With DFT (r2SCAN), we obtain for trigonal Zn₂Mg₇ in P3̄m1 a ΔH_f of 0.00 eV/atom.
When WCaO4 (I41/a) is measured, the longitudinal speed of sound is 4.616 km/s (tetragonal, 293 K, Hill average of single-crystal elastic constants), the transverse speed of sound is 2.465 km/s (tetragonal, 295 K, Hill average of measured adiabatic single-crystal elastic constants) and the Debye temperature is 349.1 K (tetragonal, 293 K, from elastic constants, Hill average of measured adiabatic single-crystal elastic constants). Calculations on tetragonal WCaO₄ in I4₁/a with DFT (r2SCAN) yield a Pugh's ratio B/G of 2.20, a longitudinal sound velocity of 4.70 km/s, a transverse elastic wave velocity v_t of 2.50 km/s, an average acoustic velocity of 2.79 km/s, a Θ_D of 354 K and a glass limit of κ_lat of 0.98 W m⁻¹ K⁻¹.
Calculations on triclinic MnCo₃La₄O₁₂ in P1̄ with r²SCAN+U yield an energy above hull (E_hull) of 3 meV atom⁻¹ and a mass per unit volume of 6.94 g cm⁻³.
With r²SCAN+U, we obtain for monoclinic PaFeCsO₅ in C2/c a Fe–O nearest-neighbor distance of 1.80 Å, a Pa–O nearest-neighbor distance of 2.12 Å and a Cs–O nearest-neighbor distance of 2.83 Å.
Calculations on monoclinic VRb₂S₃ in C2/m with r²SCAN+rVV10 yield a b-axis hole mass m_h,b of 1.4 m_0 and a hole effective mass along c of 28 m_0.
With r²SCAN+rVV10, we obtain for Ba2NiBiN in P4/mmm a Ba 5p orbital occupancy per atom of 6.0, a barycentre of the filled part of the Ba 5p band referenced to the Fermi energy of -13.86 eV, a Ni 3d orbital occupancy per atom of 8.6, a barycentre of the filled part of the Ni 3d band referenced to the Fermi energy of -2.06 eV, a Bi 6s orbital occupancy per atom of 1.8 and a barycentre of the filled part of the Bi 6s band referenced to the Fermi energy of -10.28 eV.
With DFT (r2SCAN), we obtain for AlCr₂C MAX phase in P6₃/mmc a magnitude of the Al quadrupole coupling constant of 11.8 MHz, a highest Al NQR frequency of 3.54 MHz, a principal component of the electric field gradient at the carbon site of 0.47 ×10²¹ V/m² and a η of the EFG at C of 0.51.
Calculations on tetragonal YLa₄As₅ in I4/m with hybrid DFT (HSE06) yield a computed VBM–CBM gap of 0.00 eV.
Calculations on orthorhombic Pd₅RhZr₂ in Pbam with DFT (r2SCAN) yield a ΔH_f of -0.83 eV/atom.
Calculations on monoclinic Pu₂HgBr₆ in C2/m with r²SCAN+rVV10 yield a net magnetic moment μ of 0.00 μB per atom.
Calculations on Mn2Ni3Zn in P4/mmm with DFT (r2SCAN) yield a saturation magnetic polarisation J_s of 1.58 T and a P(E_F) of -10 %.
With DFT (r2SCAN), we obtain for NiPd3Te2 in Ibam a Ni 3d projected DOS at the Fermi level (states/eV per Ni atom) of 0.99, a Pd 4d projected DOS at the Fermi level (states/eV per Pd atom) of 0.44, a Te 5s projected DOS at the Fermi level (states/eV per Te atom) of 0.065 and a Te 5p projected DOS at the Fermi level (states/eV per Te atom) of 0.60.
Calculations on Mg5ZrPd4 in P4/mmm with DFT (r2SCAN) yield a log-log slope of magnetic moment versus volume of 1.95 and a bulk modulus B of 90.5 GPa.
Calculations on cubic UGaBa₂O₆ in Fm3̄m with r²SCAN+U yield an atomic volume of 14.4 Å³/atom.
Calculations on orthorhombic Ga₄CuPdSc₂ in Amm2 with DFT (r2SCAN) yield a density of states at the Fermi energy of 0.29 per eV per atom.
With DFT (r2SCAN), we obtain for cubic CoTa₃ in Pm3̄n a bare plasma frequency ω_pl of 3.06 eV, a root mean square (RMS) electron velocity on the Fermi surface of 3.41 ×10⁵ m/s and a ρ_0λ product of 19.1 ×10⁻¹⁶ Ω m².